Simulation summary

According to rev-vdW-DF2, SiH4(ads) → SiH3(ads) + H(ads) on Mo(110) at a F precoverage of 7.1 nm⁻² (slab cell with a surface area of 1.12 nm²) (remark: not checked against measurements; the layer rearranges into a higher form than its reference, and a lower one may exist; an adsorbed state may be short-lived; it may split as it lands) has a reaction energy with each species adsorbed separately of -0.23 eV.

According to vdW-DF2, ZnEt2 adsorbed on Ru(0001), with a quarter layer of O in hcp hollows (2×2) (intact molecule, surface coverage 0.57 nm^-2) (remark: not checked against measurements; at best metastable, as a reacted form is lower in r2SCAN+rVV10) has an electronic adsorption energy ΔE_ads, exothermic negative of -0.81 eV.